{"compound": "Zr4Se5S3", "space_group": "Pm", "method": "r2SCAN+D3(BJ)", "density [g/cm³]": 4.755, "mean distance to the nearest neighbour [Å]": 2.609, "lattice constant a [Å]": 6.480, "lattice constant b [Å]": 3.745, "lattice constant c [Å]": 12.49, "β of the conventional cell [°]": 99.50}
{"compound": "Nb", "space_group": "Im-3m", "method": "PBEsol", "density [g/cm³]": 8.820, "mean distance to the nearest neighbour [Å]": 2.832, "lattice constant a [Å]": 3.271, "mean distance from the Nb site to its 8 nearest neighbours [Å]": 2.832, "experimental value": "density = 8.57 g/cm³ (bc cubic, 293 K), a = 3.301 Å (bcc, 298 K)"}
{"compound": "ordered Ag5AuAl0.5In1.5", "space_group": "Pmmm", "method": "r2SCAN", "density [g/cm³]": 10.66, "mean distance to the nearest neighbour [Å]": 2.893, "lattice constant a [Å]": 5.832, "lattice constant b [Å]": 5.851, "lattice constant c [Å]": 8.421, "mean distance from the Al site to its 12 nearest neighbours [Å]": 2.905}
{"compound": "LaHO2", "space_group": "P21/m", "method": "PBEsol", "density [g/cm³]": 5.459, "mean distance to the nearest neighbour [Å]": 1.680, "lattice constant a [Å]": 4.407, "lattice constant b [Å]": 3.901, "lattice constant c [Å]": 6.367, "β of the conventional cell [°]": 107.2, "experimental value": "density = 5360 kg/m³, or 5.36 g/cm³ (monoclinic)"}
{"compound": "VAg3", "space_group": "I4/mmm", "method": "r2SCAN", "remark": "not the ground state", "density [g/cm³]": 9.087, "mean distance to the nearest neighbour [Å]": 2.890, "lattice constant a [Å]": 4.087, "mean distance from the Ag site to its 12 nearest neighbours [Å]": 2.892}
{"compound": "SrLuCuS2Se", "space_group": "Cmcm", "method": "r2SCAN", "density [g/cm³]": 5.791, "mean distance to the nearest neighbour [Å]": 2.527, "lattice constant a [Å]": 3.932, "lattice constant b [Å]": 13.26, "lattice constant c [Å]": 10.32, "mean distance from the Lu site to its 6 nearest neighbours [Å]": 2.741}
{"compound": "HfO2", "space_group": "Pnma", "method": "PBEsol", "density [g/cm³]": 5.656, "mean distance to the nearest neighbour [Å]": 1.981, "lattice constant a [Å]": 6.444, "lattice constant b [Å]": 3.984, "lattice constant c [Å]": 9.629, "mean distance from the Hf site to its 5 nearest neighbours [Å]": 2.024, "experimental value": "HfO2 (phase not stated): density = 10.108 g/cm³ (X-ray diffraction)"}
{"compound": "Sn3Te2Se", "space_group": "R32", "method": "PBEsol", "density [g/cm³]": 6.556, "mean distance to the nearest neighbour [Å]": 3.072, "lattice constant a [Å]": 7.060, "lattice constant c [Å]": 12.15, "mean distance from the Sn site to its 6 nearest neighbours [Å]": 3.110}
{"compound": "ordered Cd0.5Zn0.5S", "space_group": "P4/mmm", "method": "PBEsol", "density [g/cm³]": 5.585, "mean distance to the nearest neighbour [Å]": 2.620, "lattice constant a [Å]": 3.705, "lattice constant c [Å]": 5.240, "mean distance from the S site to its 6 nearest neighbours [Å]": 2.620}
{"compound": "Ca3Ti2O7", "space_group": "I4/mmm", "method": "r2SCAN", "density [g/cm³]": 3.788, "mean distance to the nearest neighbour [Å]": 2.046, "lattice constant a [Å]": 3.842, "lattice constant c [Å]": 19.48, "mean distance from the Ti site to its 6 nearest neighbours [Å]": 1.929, "experimental value": "Ca3Ti2O7 (Cmc21): density = 3.75 g/cm³ (annealed at 1200 C)"}
{"compound": "Pd4Mn5", "space_group": "Immm", "method": "PBEsol", "remark": "not the ground state", "density [g/cm³]": 9.147, "mean distance to the nearest neighbour [Å]": 2.633, "lattice constant a [Å]": 2.803, "lattice constant b [Å]": 8.308, "lattice constant c [Å]": 10.92, "mean distance from the Mn site to its 12 nearest neighbours [Å]": 2.713}
{"compound": "LiCdCl3", "space_group": "Cmc21", "method": "r2SCAN+D3(BJ)", "density [g/cm³]": 3.268, "mean distance to the nearest neighbour [Å]": 2.406, "lattice constant a [Å]": 3.984, "lattice constant b [Å]": 18.32, "lattice constant c [Å]": 6.286, "mean distance from the Cd site to its 4 nearest neighbours [Å]": 2.596}
{"compound": "Sr4N2FI", "space_group": "R-3m", "method": "HSE06", "density [g/cm³]": 4.758, "mean distance to the nearest neighbour [Å]": 2.743, "lattice constant a [Å]": 3.895, "lattice constant c [Å]": 41.78, "mean distance from the I site to its 6 nearest neighbours [Å]": 3.442}
{"compound": "HfTaSnTe6", "space_group": "P3m1", "method": "r2SCAN+D3(BJ)", "density [g/cm³]": 7.600, "mean distance to the nearest neighbour [Å]": 2.870, "lattice constant a [Å]": 3.930, "lattice constant c [Å]": 20.32, "mean distance from the Te site to its 3 nearest neighbours [Å]": 2.870}
{"compound": "HfMoCN", "space_group": "R3m", "method": "r2SCAN", "density [g/cm³]": 11.24, "mean distance to the nearest neighbour [Å]": 2.193, "lattice constant a [Å]": 3.151, "lattice constant c [Å]": 15.48, "mean distance from the Hf site to its 6 nearest neighbours [Å]": 2.232}
{"compound": "Ag3Cu", "space_group": "Pmmn", "method": "r2SCAN", "density [g/cm³]": 10.09, "mean distance to the nearest neighbour [Å]": 2.776, "lattice constant a [Å]": 4.610, "lattice constant b [Å]": 5.682, "lattice constant c [Å]": 4.862, "mean distance from the Ag site to its 12 nearest neighbours [Å]": 2.826}
{"compound": "MnS2", "space_group": "P42/mnm", "method": "PBEsol", "density [g/cm³]": 4.228, "mean distance to the nearest neighbour [Å]": 2.240, "lattice constant a [Å]": 5.293, "lattice constant c [Å]": 3.338, "mean distance from the S site to its 3 nearest neighbours [Å]": 2.243, "experimental value": "MnS2 (hauerite, Pa-3): density = 3.46 g/cm³ (specific gravity)"}
{"compound": "Cs2ZnS2", "space_group": "Ibam", "method": "r2SCAN", "density [g/cm³]": 4.057, "mean distance to the nearest neighbour [Å]": 2.833, "lattice constant a [Å]": 7.272, "lattice constant b [Å]": 13.93, "lattice constant c [Å]": 6.391, "mean distance from the Cs site to its 10 nearest neighbours [Å]": 3.675}
{"compound": "KMnOSe", "space_group": "P4/nmm", "method": "r2SCAN", "remark": "not the ground state", "density [g/cm³]": 3.577, "mean distance to the nearest neighbour [Å]": 2.395, "lattice constant a [Å]": 4.096, "lattice constant c [Å]": 10.46, "mean distance from the K site to its 8 nearest neighbours [Å]": 2.982}
{"compound": "Ni3Cd", "space_group": "I4/mmm", "method": "PBEsol", "density [g/cm³]": 9.668, "mean distance to the nearest neighbour [Å]": 2.591, "lattice constant a [Å]": 3.683, "lattice constant c [Å]": 14.61, "mean distance from the Cd site to its 12 nearest neighbours [Å]": 2.597}
{"compound": "ZnHg2Te3", "space_group": "Cmc21", "method": "r2SCAN", "density [g/cm³]": 7.122, "mean distance to the nearest neighbour [Å]": 2.712, "lattice constant a [Å]": 13.57, "lattice constant b [Å]": 7.846, "lattice constant c [Å]": 7.441, "mean distance from the Zn site to its 4 nearest neighbours [Å]": 2.652}
{"compound": "Nb2Co8NiTi", "space_group": "P3m1", "method": "PBEsol", "density [g/cm³]": 9.098, "mean distance to the nearest neighbour [Å]": 2.391, "lattice constant a [Å]": 4.624, "lattice constant c [Å]": 7.529, "mean distance from the Ti site to its 16 nearest neighbours [Å]": 2.720}
{"compound": "Ag4CoAl5", "space_group": "P4/mmm", "method": "r2SCAN", "density [g/cm³]": 6.774, "mean distance to the nearest neighbour [Å]": 2.706, "lattice constant a [Å]": 2.914, "lattice constant c [Å]": 18.06, "mean distance from the Ag site to its first shell of neighbours [Å]": 2.899}
{"compound": "MgInAsSe", "space_group": "R3m", "method": "r2SCAN", "density [g/cm³]": 4.399, "mean distance to the nearest neighbour [Å]": 2.608, "lattice constant a [Å]": 4.272, "lattice constant c [Å]": 20.99, "mean distance from the Mg site to its 4 nearest neighbours [Å]": 2.606}